Computed values

the reaction Ru(cyclo[CH2CHCHCHCHCH])* → Ru* + cyclo[CH2CHCHCHCHCH]* on Al-terminated RuAl(100) / r²SCAN+rVV10//rev-vdW-DF2 (remark: the same calculation in rev-vdW-DF2 missed its lab check; DFT didn't follow the whole path) / activation barrier from the adsorbed reactant: 2.57 eV
the gas-phase dissociative ionization e⁻ + TeH(OEt) → Te(OEt) + H⁺ + 2 e⁻ / PBE0-D3(BJ)//ωB97X-D3(BJ) (remark: not checked against measurements) / thermochemical threshold energy at 0 K: 16.19 eV
Ge (germanium), nitrogen–sulfur defect pair (N_Ge–S_Ge), at the measured lattice, charge +1, atom: N with 3 Ge at 1.94 to 1.95 Å, part of the defect / PBEsol ΔSCF on r²SCAN geometries (remark: such values missed their lab check; one k-point can split like atoms by about 0.3 eV; less sure, as charge may have moved towards the hole) / core-level N 1s binding-energy shift (relative to N on Ge's site at charge -1): 0.51 eV
bare Si(001)-2×1 surface, reaction PH3(g) → PH2* + H* (dissociative adsorption) at facing atoms of two dimer rows (bare Si and bare Si), cell cross-section 2.36 nm² parallel to the surface / r²SCAN+rVV10 (remark: not checked against measurements; a state with two lone dangling bonds may have a lower, spin-polarized form) / reaction energy (from the separated reactants to the product): -2.20 eV
2H-tungsten(IV) sulfide [P6₃/mmc], cadmium incorporated on the tungsten sublattice, growth conditions chosen to minimise the dopant's formation energy, chemical potentials of -1.57 eV (Cd) and -2.74 eV (W) referenced to the elements / r²SCAN+rVV10 with HSE06 band edges (remark: not checked against measurements) / formation energy with Fermi level at valence band top (charge 0): 4.56 eV / formation energy with Fermi level at valence band top (charge -1): 4.96 eV / formation energy with Fermi level at valence band top (charge -2): 6.05 eV / formation energy with Fermi level at valence band top (charge -3): 7.83 eV / formation energy with Fermi level in mid gap: 4.17 eV
gas-phase reaction GeCl3(OiPr) → GeCl3 + OiPr / a collision-limit estimate on PBE0-D3(BJ) (remark: not checked against measurements) / log10 of an upper bound on the high-pressure rate constant in s⁻¹ (200 °C): -18.0 / log10 of an upper bound on the high-pressure rate constant in s⁻¹ (300 °C): -11.4 / log10 of an upper bound on the high-pressure rate constant in s⁻¹ (400 °C): -6.7
β-Si₃N₄(101̄0) surface with 4.5 NH₂ and 4.5 NH groups per nm², Si atom (in C3H9Si; bonded to 3 C, and to N of the surface) of the adsorbed product of the step N-H* + SiMe3(NMe2) → N-SiMe3* + HNMe2, θ = 0.76 nm⁻² / r²SCAN ΔSCF on r²SCAN+rVV10 geometries (remark: not checked against measurements; the product may have lower forms) / core-level Si 2p3/2 binding-energy shift (relative to Si bonded to N and 3 C in gaseous SiMe3(NMe2)): -0.79 eV / initial-state part of the Si 2p3/2 shift (relative to Si bonded to N and 3 C in gaseous SiMe3(NMe2)): 0.12 eV / final-state (screening) part of the Si 2p3/2 shift (relative to Si bonded to N and 3 C in gaseous SiMe3(NMe2)): -0.91 eV
gas-phase dissociative electron attachment e⁻ + SiMe2(OSiMe3)2 → (CH3)2SiOSi(CH3)2OSi(CH3)3 + CH3⁻, parent molecule: octamethyltrisiloxane / r²SCAN-D4//ωB97X-D3(BJ) (remark: not checked against measurements) / thermochemical threshold energy at 0 K: 3.80 eV
amorphous In-Ga oxide (In:Ga = 3:1), O atom (neighbours In at 2.06 Å (which has 4 O), In at 2.09 Å (6 O), Ga at 2.18 Å (5 O), In at 2.22 Å (5 O)), defect-free, quenched sample 2, 1 eV broadening, energy scale calibrated to ZnO's measured peak / r²SCAN with a full core hole (remark: such values missed their lab check; a learned potential made the glass) / onset of the O K-edge absorption (where the cross-section reaches 0.25 Mb): 531.64 eV / centroid of the O K-edge absorption (over 528 to 548 eV): 538.30 eV / peak energy of the O K-edge absorption (1st of 3 peaks): 533.4 eV / peak energy of the O K-edge absorption (2nd of 3 peaks): 537.3 eV / peak energy of the O K-edge absorption (3rd of 3 peaks): 540.3 eV
amorphous Ga-Zn oxide (Ga:Zn = 5:1), O atom (bonded to 2 Ga and 1 Zn; 2.56 Å from the defect) at an O vacancy holding two H (charge 0; as two H on metals; the missing O was bonded to 2 Ga and 2 Zn; nearest metals Zn at 1.8 Å, Ga at 2.0 Å, Ga at 2.1 Å, Zn at 2.3 Å and Ga at 3.3 Å) / LAK on r²SCAN geometries (remark: such values missed their lab check; a learned potential made the glass) / quadrupole coupling C_Q of ¹⁷O: 2.83 MHz
interstitial Cl in amorphous Ga2O3, at a site where it rests at charge -1 as a chloride ion, with Cl bonded to Ga at 2.36 Å, Ga at 2.46 Å, Ga at 2.59 Å, Fermi level at the conduction band minimum, against ½Cl2 / r²SCAN (remark: a learned potential made the glass; not checked against measurements; one site in one model) / formation energy (charge -1): -1.35 eV
a-Ga-Zn-O (cation ratio Ga:Zn = 2:1), O atom (bonded to 1 Ga and 3 Zn; 3.85 Å from the defect) at interstitial H (charge -1; as a hydroxyl; nearest metals Zn at 2.6 Å, Zn at 2.6 Å, Zn at 2.6 Å, Zn at 2.7 Å and Zn at 2.7 Å) / r²SCAN (remark: such values missed their lab check; a learned potential made the glass; metals trap two of the electrons, and in HSE06 such forms are almost never as stable as charge +1; includes a lasting rearrangement of the glass) / quadrupole coupling C_Q of ¹⁷O: 3.88 MHz / field-gradient asymmetry η: 0.71
surface reaction Al(N(CH₃)₂)3Cl(ads) → Al(N(CH₃)₂)3(ads) + Cl(ads) on θ-CuAl₂(001) with Al termination / r²SCAN+rVV10//rev-vdW-DF2 (remark: the same calculation in rev-vdW-DF2 missed its lab check) / activation barrier from the adsorbed reactant: 1.06 eV
aqueous-phase rupture of the Al–N linkage in Al(OH)₂(H₂O)-NHAl(OH)₂(H₂O), a cluster mimicking AlN, by HF₂⁻ in the presence of NH₄⁺, extra explicit H2O: 3, etchant: 1 mol/L, preassociated, pathway: metal binds incoming ligand first / B3LYP-D4/C-PCM (remark: this method missed its lab check; the metal has fewer neighbors than in many solids, so may react far more easily than its film; the metal may hold too few waters; ωB97M-V's barriers on metals are below measured ones; forms with a further bridge, which can be much lower, were left out) / Gibbs energy rise at 25 °C (between the two points that set ωB97M-V's barrier): 36.1 kJ/mol
amorphous InGaZnO4 (cooled at 3 K/ps), In atom (with a share of the trapped electrons; neighbours O at 2.10, 2.16 and 2.29 Å; nearest metal Ga at 2.80 Å; 1.72 Å from the defect) at an O vacancy holding one H (charge -1; as H on metal; the missing O was bonded to 1 In, 1 Ga and 1 Zn; nearest metals In at 1.7 Å, Ga at 1.8 Å, Zn at 2.1 Å, Zn at 2.8 Å and Ga at 3.1 Å) / r²SCAN (remark: such values missed their lab check, which had only other elements; a learned potential made the glass; metals trap two of the electrons, and in HSE06 such forms are almost never as stable as charge +1) / quadrupole coupling C_Q of ¹¹⁵In: -302 MHz / field-gradient asymmetry η: 0.38
the gas-phase dissociation Rh(hfac)(C2H4)2 → Rh(hfac)(C2H4) + C2H4, hfac: hexafluoroacetylacetonato / PBE0-D3(BJ)//ωB97X-D3(BJ) (remark: not checked against measurements) / bond dissociation energy at 0 K: 1.81 eV